Calculated properties

With r²SCAN, we obtain for the (Mg_Hf–S_O) defect complex in baddeleyite-type hafnium(IV) oxide (remark: Mg_Hf–S_O(+4) may not be converged) a metastable transition level above valence band (+4/+3) of 1.10 eV.